Formula & Space group & Case & Method & Remark & Defect formation enthalpy ΔH$_{f}$ [eV] \\
\hline
MgRhSi$_{2}$ (magnesium rhodium silicide) & No. 63 & neutral Si vacancy defect (Vac$_{\mathrm{Si}}$), 32-atom supercell, referenced to the pure elements & TM & doubtful: it includes the strain energy of another functional's geometry & 1.96 \\
ordered Mg$_{0.5}$Zn$_{0.5}$TiPd$_{2}$ & No. 166 & neutral Pd vacancy defect (Vac$_{\mathrm{Pd}}$) (8-fold site), 32-atom supercell, referenced to the pure elements & r2SCAN+SOC & - & 1.78 \\
Ta$_{2}$W$_{3}$C$_{5}$ (tantalum tungsten carbide) & No. 187 & neutral C self-interstitial (C$_{\mathrm{i}}$), 40-atom supercell, referenced to the pure elements & MACE-MPA-0 (machine-learned potential) & - & 1.42 \\
Ca-Pd-Au compound CaPdAu & No. 12 & neutral Au-on-Ca antisite defect (Au$_{\mathrm{Ca}}$), 36-atom supercell, referenced to the pure elements & DFT-HSE06 & doubtful: it includes the strain energy of another functional's geometry & 0.87 \\
NbMo$_{2}$Si$_{6}$ (niobium molybdenum silicide) & No. 21 & neutral Si vacancy defect (Vac$_{\mathrm{Si}}$) (next to 4 Mo, 1 Nb and 5 Si), 36-atom supercell, referenced to the pure elements & DFT-r2SCAN & - & 1.83 \\
Ca-La-Pt compound CaLa$_{3}$Pt$_{8}$ & No. 160 & neutral Pt vacancy defect (Vac$_{\mathrm{Pt}}$) (site 2 of 4), 48-atom supercell, referenced to the pure elements & DFT-HSE06 & doubtful: it includes the strain energy of another functional's geometry & 2.75 \\
CoNi2CuAl4 & R-3m & neutral Cu vacancy, 32-atom cell, from the pure elements & r2SCAN+rVV10 & - & 0.19 \\
Pt-Ag compound PtAg$_{7}$ & No. 225 & neutral Ag vacancy defect (Vac$_{\mathrm{Ag}}$) (next to 10 Ag and 2 Pt), 32-atom simulation cell, Pt-rich chemical potentials & r2SCAN+SOC & doubtful: it includes the strain energy of another functional's geometry & 1.00 \\
Hf-Ag compound HfAg$_{3}$ & No. 129 & neutral Hf vacancy defect (Vac$_{\mathrm{Hf}}$), 32-atom simulation cell, Hf-rich chemical potentials & MACE-MPA-0 (machine-learned potential) & - & 2.77 \\
La-Ga-Sn compound La$_{4}$Ga$_{3}$Sn & No. 25 & neutral Ga vacancy defect (Vac$_{\mathrm{Ga}}$) (site 1 of 3), 32-atom supercell, referenced to the pure elements & DFT-HSE06 & doubtful: it includes the strain energy of another functional's geometry & 2.43 \\
Hf$_{2}$TiV$_{2}$Se$_{10}$ (hafnium titanium vanadium selenide) & No. 164 & neutral vanadium-on-Hf antisite defect, 45-atom supercell, referenced to the pure elements & r2SCAN+D3(BJ) & doubtful: it includes the strain energy of another functional's geometry & 2.37 \\
Ta$_{4}$NbVN$_{6}$ (tantalum niobium vanadium nitride) & No. 174 & neutral Ta vacancy defect (Va$_{\mathrm{Ta}}$) (site 2 of 3), 36-atom supercell, referenced to the pure elements & DFT-PBEsol & - & 5.23 \\